With AK13, we obtain for Ba2SrV2O8 (R-3m, No. 166) a hole mass (harmonic mean over directions) of 3.272 m_e. With PET-MAD-S 1.6 (machine-learned potential), we obtain for Cu2Te2Se (C2/m) (on the lattice of Ag2Te2Se) a lowest optical phonon at the zone centre (negative if imaginary) of -104.2 cm⁻¹. Calculations on Sr2PtCuP2 (Amm2) with r2SCAN meta-GGA yield a lattice constant a of 8.849 Å, a lattice constant b of 4.090 Å, a lattice constant c of 7.091 Å, a density of 6.416 g/cm³, a mean distance to the nearest neighbour of 2.644 Å and a mean distance from Pt to its 3 nearest neighbours of 2.362 Å. Calculations on In5GaS8 (I-4) (-2% uniaxial strain along [110]) with v2-sregTM yield a theoretical band gap of 0.00 eV.